DFT results

We ran rev-vdW-DF2 with HSE06 band edges on Bi_C in 3C-silicon carbide (chemical potentials referenced to the elemental phases) (remark: not converged with the cell's size; not checked against measurements) and found that its formation energy with Fermi level in mid gap is 8.16 eV and its most stable charge with Fermi level in mid gap is 1 e. We ran HSE06 on Ni_i in α-alumina (chemical potentials referenced to the elemental phases) (remark: a lower state may be missing; a hybrid suits this metal reservoir poorly; not checked against measurements) and found that its formation energy with Fermi level in mid gap is 4.59 eV, its most stable charge with Fermi level in mid gap is 2 e, its formation energy with Fermi level at valence band top (charge +3) is -3.99 eV, its formation energy with Fermi level at valence band top (charge +2) is -3.52 eV, its formation energy with Fermi level at valence band top (charge +1) is 0.99 eV and its formation energy with Fermi level at valence band top (charge 0) is 7.17 eV. We ran rev-vdW-DF2 with HSE06 band edges on interstitial C in ZrO2 in P42/nmc (with the pure elements as reservoirs) (remark: a lower state may be missing; not checked against measurements) and found that its formation energy with Fermi level in mid gap is 3.27 eV and its most stable charge with Fermi level in mid gap is 4 e. When K_i in GeSi3 in P-4m2 (ordered alloy, chemical potentials referenced to the elemental phases) is calculated with r2SCAN with HSE06 band edges (remark: a lower state may be missing; not checked against measurements), the formation energy with Fermi level in mid gap is 3.86 eV and the most stable charge with Fermi level in mid gap is 1 e.